Simulation summary

| formula | space group | case | theory | result |
|---|---|---|---|---|
| NaLiTaNbO6 | C2 | neutral Cu interstitial, 30-atom cell | GGA-PBE | net spin magnetization integrated over the cell 0.999 μB; maximum spin magnetic moment on a single atom 0.270 μB |
| CaCo₂As₂ | - | (101) surface slab, roughly 11 angstroms thick, using the ordered phase's crystallographic axes, outermost arsenic atoms replaced by antimony | GGA-PBEsol | total magnetic moment per atom 0.01 μ_B/atom |